Calculated properties

| crystal | space group | case | theory | remark | result |
|---|---|---|---|---|---|
| clean Mo(110) | - | gain peak (mostly the C-H stretch of CH3 bonded to C; the higher in wavenumber of 2 such) in the infrared difference spectrum (after less before, reacting groups only, field normal to the surface, 20 cm-1 line width) of the step SiH3(NiPr2) → SiH3* + NiPr2*, cell area 1.1 nm² | r2SCAN+rVV10 | not checked against measurements; the product may have lower forms | integrated absorption intensity A gained per cell, as for one IR line of equal height 18 km/mol |
| amorphous SiO2 on amorphous InGaZnO4 (model 2) | - | O vacancy with 2 N in place of 2 O beside it (charge 0; 2.6 Å into the amorphous InGaZnO4 from the interface; nearest its centre are Ga at 1.0 Å, N at 1.1 Å and N at 2.0 Å) in a stack | PBEsol on HSE06 geometries | atoms' shifts narrowly missed their lab check; one small model of the interface; includes a wider rearrangement of the stack; atoms move off their sites | defect-induced O 1s BE shift in the initial-state approximation (one atom, 4.7 Å from the defect center) 0.07 eV |
| C | Fd-3m | Mg on C's site next to N on C's site, charge -1, C3v symmetry, atom: the defect's N, with 3 C and 1 Mg as neighbours | r²SCAN | - | on-site force constant along the stiffest axis (all other atoms fixed) 46.8 eV/Å²; middle eigenvalue of the on-site force-constant matrix with all other atoms held fixed 43.4 eV/Å²; self-force constant along the softest principal axis with the rest of the lattice frozen 42.5 eV/Å² |
| wurtzite GaN | P63mc | Fe on Ga's site next to In on Ga's site, charge 0, spin 5/2, about Cs symmetry, nucleus: N with 2 Ga at 1.93 Å, 1 Fe at 1.95 Å and 1 In at 2.10 Å, 1.95 Å from the atom with the most spin | PBEsol on HSE06 geometries | - | isotropic ¹⁴N hfcc 5.37 MHz; nitrogen-14 anisotropic hyperfine parameter (A∥ − a)/2 0.84 MHz; ¹⁴N quadrupole coupling constant e²qQ/h -0.66 MHz; local spin population from Voronoi analysis 0.215 electrons |
| InGaZnO4 | P2/m | Ga on Zn's site next to a vacancy of Zn, with its cations ordered, net spin 1 μB at charge 0 and 0 μB at charge -1 | HSE | one charge is never the lowest (negative U); the carrier changes its orbital on the way; from an extrapolated curve; such barriers missed their lab check, and real ones can be far lower | Eb,p (classical, CC diagram, q = -1 before capture) 0.00 eV |
| interstitial O at the Σ7 (21-30) twin boundary in WC-type TaN | - | 1 solute atom per 0.90 nm² | GGA-PBEsol | not checked against measurements; the cut leaves faces that lie above the crystal's plain ones | Rice-Wang change in cleavage work per impurity atom (negative when embrittling), impurity at its minimum-energy site on either cleaved surface -1.84 eV |
| InAlP2 (P-4m2) with Si on 1.56% of the P sites (3.4×10²⁰ cm⁻³) | - | ordered alloy, periodic array of neutral dopants, at the undoped r2SCAN lattice, no spin-orbit coupling | LAK on r2SCAN geometries | not checked against measurements | hole–dopant scattering potential (rms matrix element × cell volume) for states 0.48 Å⁻¹ apart and 0.17 eV from the band edge 180 eV Å³ |
| amorphous Si28B6P4O75 (BPSG, 3 B : 2 P : 14 Si) | - | reaction Si-O + HCl → Si-Cl + H-O of one molecule with one Si-O bond, one typical bond, r = 1.61 Å, θ(Si–O–Si) = 150°, nearest neighbors of attacked Si: 4 O, of leaving O: 2 Si | r2SCAN+rVV10 | this method missed its lab check on reaction energies; the glass is a bond-switching model | reaction energy relative to the gas-phase molecule and the pristine glass (negative = exothermic) 0.90 eV |
| the reaction HCO* → CH* + O* on Si-terminated ZrSi2(021) (axes c < a < b) | - | - | r2SCAN+rVV10//rev-vdW-DF2 | not checked against measurements | ΔrE for separately adsorbed species -2.10 eV |
| clean Ir(111) | - | band of the antisymmetric C-H stretch of CH3 bonded to Si (6 modes per cell) at the reacting site before the step Cl* + SiMe3* → SiMe3Cl (earlier: SiMe3Cl dissociates at its bond to Cl), cell area 1.0 nm² | GGA-PBEsol | such values missed their lab check in r2SCAN+rVV10 | harmonic vibrational frequency (intensity-weighted average) 2999 cm⁻¹ |
| hydroxylated rutile SnO2(110), with 4.7 terminal OH and 4.7 bridging OH per nm² | - | surface Sn atom (bonded to 5 O, and to O of the adsorbate; 1.9 Å below the adsorbate-free surface's top heavy atom) beside the adsorbed product of the step OH* + AcOH → OAc* + H2O, coverage 0.78 per nm² | HSE06 ΔSCF on r2SCAN+rVV10 geometries | its lab check passed, but had no case like this; its calibration, in a metal, may not carry over; the product may have lower forms | EB(Sn 3d5/2) (adsorbate-free surface E_vac = 0, calibrated to one experimental line) 492.52 eV |
| free-standing (10-10)-cut membrane of corundum-structured Ga2O3 (R-3c) comprising 10 cationic layers | - | indexing cell: 5.0 × 5.0 × 13.4 Å, adsorbates: none | r2SCAN+rVV10 | this method missed its lab check | cation layer 1–2 spacing change vs. bulk (layer 1 at surface, avg. of both sides) -28.4 %; cation layer 2–3 spacing change vs. bulk (layer 1 at surface, avg. of both sides) 15.9 %; cation layer 3–4 spacing change vs. bulk (layer 1 at surface, avg. of both sides) -6.4 %; cation layer 4–5 spacing change vs. bulk (layer 1 at surface, avg. of both sides) 3.5 %; cation layer 5–6 spacing change vs. bulk (layer 1 at surface, avg. of both sides) -3.3 % |
| O vacancy complexed with added hydrogen near the interface of a Si4O5N2 film with its Si(001) substrate | - | within non-crystalline Si4O5N2, 4.7 Å from interface no. 1 | r²SCAN | one site in one model; this method missed its lab check | Si-H bond distance, charge state 0 1.459 Å; harmonic Si-H stretch wavenumber, charge state 0 2370 cm⁻¹; Si-H stretch wavenumber with anharmonic correction, charge 0 2311 cm⁻¹; harmonic Si–D stretching frequency, charge state 0 1705 cm⁻¹; anharmonic Si-D LVM wavenumber, q = 0 1675 cm⁻¹ |
| WN(0001)/w-Zn0.67Mg0.33O(0001)/WN(0001) junction in short circuit with W termination of both electrodes | - | 8 cation planes thick, ordered alloy with zigzag chains of the rarer cation, NiAs-type WN strained to fit the film, single domain | RPBE on r2SCAN+rVV10 geometries | the same calculation in r2SCAN+rVV10 missed its lab check; an interface reacted; carriers spilled into the film in r2SCAN+rVV10, so barriers and fields reflect a pinned band edge, not the interface; includes any change in the interface's bonding | change in electron Schottky barrier height on polarization reversal (P away from minus toward the electrode) 0.17 eV |
| H3PO4-assisted aqueous Si–N bond hydrolysis at SiF2-NH in the cyclic silicon nitride cluster model SiF2NH(SiH2NH) | - | 3 additional explicit H₂O, etchant at 1 mol L⁻¹, associative reaction path | PBE0-D3(BJ)/SMD//B3LYP-D4 | this method missed its lab check | Gibbs free energy change for forming the third intermediate (adduct) from the isolated reactants at 25 °C -35.2 kJ/mol; relative Gibbs energy of intermediate 4 (adduct, 25 °C, separated reactants taken as zero) -29.3 kJ/mol; Gibbs energy change from the separated reactants to the fifth intermediate (adduct) at 25 °C -21.9 kJ/mol; G(TS5, Si–O cleavage) − G(separated reactants) at 25 °C -13.8 kJ/mol; relative free energy ΔG of the adduct intermediate Int6 at 25 °C with the separated reactants taken as zero -62.9 kJ/mol; TS6 Gibbs energy vs. free reactants (Si-N bond rupture, 25 °C) -57.8 kJ/mol |
| cubic gallium arsenide | - | Te_As-v_As complex, spin magnetic moments of 0 and 1 μB in charge states +2 and +1, respectively | DD-r2SCAN | one charge is never the lowest (negative U); such values missed their lab check | Franck–Condon shift dFC in charge state +2, from the geometry of charge state +1 0.45 eV; Franck–Condon shift dFC in charge state +1, from the geometry of charge state +2 0.48 eV |
| amorphous In2O3 (a-In2O3) | - | O atom (bonded to 3 In at 2.05 to 2.07 Å), defect-free, melt-quenched sample 5 | r²SCAN | such values missed their lab check; a learned potential made the glass | ¹⁷O QCC (C_Q) 6.38 MHz; ηQ 0.27 |
| CaTiO3 in the perovskite structure with 1 Y and 1 Al substituting for Ca and Ti, respectively, per 8 f.u. | - | single SQS, zero stress, space group P1, pseudocubic axes with a ≤ b ≤ c | r2SCAN+rVV10 | not checked against measurements; the perovskite cell's tilts and polarity may come from its cation order | mean bridging-anion bond angle between neighbouring octahedra 153.9 deg; maximum deviation of the cell angles from 90° 1.1 deg |
| Al(CH3CH(CH2)CH3)3 adsorbed on Al-terminated RuAl(100) precovered with 1.9 Me-amd per nm² | - | 1.61 nm² cell, Me-amd: N,N'-dimethylacetamidinate | rev-vdW-DF2 | - | d_min(Al_ads-Al_surf) 2.65 Å; nearest surface Ru distance from adsorbate Al 2.67 Å; nearest surface Al distance from adsorbate C 2.20 Å; nearest surface Al distance from adsorbate H 2.01 Å; longest intra-adsorbate Al-C bond length 2.28 Å; max. C-C bond length (adsorbate) 1.55 Å |
| a shorted capacitor of polar (Pca21) HfO2 (001) between Mo(110) electrodes | - | 8 cation planes thick, bcc Mo strained to fit the film, abrupt single-domain model, polarization counted from cubic fluorite, with 1/2 O removed and 1/2 N added for each outermost cation at its top interface, at the top electrode | PBEsol on r2SCAN+rVV10 geometries | the same calculation in r2SCAN+rVV10 missed its lab check; includes any change in the interface's bonding | change in electron Schottky barrier height on polarization reversal (P away from minus toward the electrode) 0.49 eV |
| NH3-assisted hydrolysis of the Si-O bond of Si(OH)3-OH in aqueous solution | - | 3 additional explicit H₂O, etchant at 1 mol L⁻¹, associative reaction path | ωB97M-V/SMD//B3LYP-D4 | this method missed its lab check; in ωB97M-V/SMD it lies below a neighboring minimum, so is no barrier from that side | ΔG‡(TS2, H transfer) measured from the separated reactants at 25 °C 51.7 kJ/mol; ΔG(separated reactants → H-transfer TS3) at 25 °C 52.1 kJ/mol |
| a-InZnO (In:Zn = 1:2) | - | Zn atom (bonded to 3 O; to 4 O without the defect; 2.47 Å from the defect) at an O vacancy (charge +2; the missing O was bonded to 1 In and 3 Zn; nearest metals Zn at 1.8 Å, In at 2.5 Å, Zn at 2.5 Å, Zn at 2.6 Å and In at 3.3 Å) | HSE06 on r2SCAN geometries | such values missed their lab check; a learned potential made the glass; includes a lasting rearrangement of the glass | C_Q (e²qQ/h) of ⁶⁷Zn 52.3 MHz |
| near-interface N_O in an a-Al2O3/a-InGaZnO4 stack | - | within a-Al2O3, 1.4 Å beyond interface 2, first shell of 3 Al | HSE | one site in one model | net spin moment of the cell at charge +2 1 μ_B; distance from the N atom to its nearest bonded neighbor, O, in the +2 charge state 1.390 Å; Q(N) from IAO analysis, charge state +2 -0.41 e; largest local magnetic moment by Hirshfeld analysis, on N, charge state +2 0.56 μ_B |
| gallium phosphide (GaP) | P63mc | (10-10)-oriented surface, wurtzite phase, slab thickness 20.0 Å, geometry optimized with (1×1) periodicity, cleavage between atomic layers separated by 2.22 Å, mixed Ga/P termination on each side | r²SCAN | may be a surface state | ionisation potential (vacuum level minus highest occupied level) 5.39 eV |
| the aqueous cleavage of the In-N bond of InCl2(H2O)-NHIn(OH)2(H2O) (a cluster model of InN) by HCl | - | 3 further explicit waters, etchant at 1 mol/L, its parts already together, a path on which the metal first binds the new group | ωB97M-V/C-PCM//B3LYP-D4 | this method missed its lab check; the metal has fewer neighbors than in many solids, so may react far more easily than its film; the metal may hold too few waters; ωB97M-V's barriers on metals are below measured ones; forms with a further bridge, which can be much lower, were left out | activation free energy at 25 °C (largest rise from the reactants or any earlier minimum) 70.1 kJ/mol; log10 of the pseudo-first-order Eyring rate constant per bond in s⁻¹ at 25 °C and 1 mol/L preassociated etchant 0.5 |
| α-quartz SiO2(0001) with 9.7 geminal silanols per nm² after 9.7 OH per nm² were exchanged for F | - | one impact of a neutral 25 eV Ar atom, vertical incidence, aimed 0.1 Å from the highest Si, line passing 0.91 Å from an F at z = +1.3 Å and 0.10 Å from an Si at z = 0 (z up from the top), slab 0 K, at the projectile's peak force | PBEsol on r2SCAN geometries | not checked against measurements; one trajectory, not a mean | potential energy relative to the slab at rest and the projectile at infinity 6.41 eV |
| a-InZnO (In:Zn = 1:5) | - | Zn atom (bonded to 4 O; 3.73 Å from the defect) at an O vacancy (charge 0; the missing O was bonded to 1 In and 3 Zn; nearest metals Zn at 1.5 Å, Zn at 2.0 Å, Zn at 2.4 Å, In at 2.5 Å and Zn at 3.1 Å) | HSE06 on r2SCAN geometries | such values missed their lab check; a learned potential made the glass | C_Q (e²qQ/h) of ⁶⁷Zn 13.3 MHz |
| hydroxylated α-Al2O3(0001), with 15.3 bridging OH per nm² | - | band of the bend of OH bonded to two Al (mixed with the bend of OH bonded to two Al and Mo; the 2nd highest in wavenumber of 3 such; 5 modes per cell) at the reacting site after the step O-H* + O-MoF5* → (O)2MoF4* + HF (earlier: MoF6 binds at O-H and loses F as HF), 1.4 nm² cell | r2SCAN+rVV10 | such values missed their lab check in r2SCAN+rVV10; the product may have lower forms | harmonic vibrational frequency (intensity-weighted average) 929 cm⁻¹; harmonic frequency of the deuterated isotopologue (D replacing H) 734 cm⁻¹ |
| silicon nitride wet-etch step in which water, aided by HF, cleaves the Si-N bond of the model cluster Si(NHSiH3)2F-NHSiH3 in aqueous solution | - | 3 additional explicit H₂O, etchant at 1 mol L⁻¹, associative reaction path | ωB97M-V/SMD//B3LYP-D4 | this method missed its lab check; another of the molecules may react from a side branch more easily; ωB97M-V's Si-N barriers are far below those from measured etch rates | electronic part (gas phase) of the Gibbs activation barrier at 25 °C 8.4 kJ/mol; implicit solvation term in ΔG‡ (25 °C) -13.4 kJ/mol; zero-point correction to the Gibbs free energy barrier at 25 °C 2.0 kJ/mol; ΔH_therm contribution to ΔG‡(25 °C) -4.0 kJ/mol; −TΔ‡S (25 °C) 65.6 kJ/mol |
| thermal ALD of TiSi2 on Si-terminated C49-TiSi2(021) (axes a < c < b) from Ti(N(CH3)2)3Cp, then SiH4 | - | doses: 10 Pa for 2 s then 100 Pa for 10 s, with 5 s purges | a mean-field microkinetic model on r2SCAN+rVV10//rev-vdW-DF2 (worse than guessing on published processes) | this model missed its lab check; the model has no sink for the precursor's carbon, so any that stays limits growth; no growth of TiSi2, with solid SiC favoured; that may be false, as this functional puts deposition too far uphill | net Si atom uptake per ALD cycle at 300 °C 0.00 atoms/nm²; net Ti atom uptake per ALD cycle at 300 °C 0.00 atoms/nm²; net Si atom uptake per ALD cycle at 400 °C 0.00 atoms/nm²; net Ti atom uptake per ALD cycle at 400 °C 0.00 atoms/nm² |
| the Σ11 (113)[1-10] symmetric tilt grain boundary in fluorite NiSi2 | - | pulled along its normal at 0 K with the lateral lattice held, 42-site bicrystal 3.8 Å across at its narrowest with boundaries 12 Å apart, 450 eV cutoff, strain counted from the clean bicrystal's length, tension positive | GGA-PBEsol | - | σn at ε = 0% 0.8 GPa; σn at ε = 3% 7.1 GPa; σn at ε = 6% 12.1 GPa; σn at ε = 9% 16.1 GPa; σn at ε = 12% 19.2 GPa |
| bare Pd(111) | - | surface Pd atom (bonded to 9 Pd, and to O of the adsorbate; level with the adsorbate-free surface's top heavy atom) beside intact adsorbed Mo(CO)6, coverage 0.95 per nm² | r2SCAN on r2SCAN+rVV10 geometries | at best metastable, as a reacted form is lower | ground-state Bader charge of Pd 0.11 e; final-state partial charge on Pd from Bader analysis, including the charge of the core hole 0.27 e |